{"formula": "C13H10P4O5", "sg": "C2", "xc": "rVV10", "calculated band gap [eV]": 1.93}
{"formula": "1T-niobium disulfide", "xc": "r2SCAN+D3(BJ)", "density of states within about 0.2 eV of the Fermi level [states/eV per atom]": 0.606, "mean Fermi velocity [10⁵ m/s]": 4.475, "shear modulus (Hill average) [GPa]": 33.34, "Young's modulus (Hill average) [GPa]": 81.09, "energy relative to the R3m structure [meV/atom]": 25.70, "Poisson's ratio (Hill average)": 0.216}